Computed values

With HSE06@PBE, we obtain for a freestanding sheet of tungsten(IV) selenide (on the lattice of WS2) a theoretical smallest direct gap of 2.733 eV. Calculations on InGaSe2 (R3m) with r2SCAN+D3(BJ) yield a volume of 26.9 Å³/atom.